Calculated properties

Formula; System; Method; Remark; min. d(Ru–Rh), adsorbate Ru to surface Rh [Å]
RuO₄ adsorbate on the clean (111) surface of rhodium; coverage 1.01 × 10¹⁴ cm⁻², molecular state; rev-vdW-DF2; "partly dissociated, with a bond stretched by over 18%; at best metastable, as a reacted form is lower in r2SCAN+rVV10"; 2.41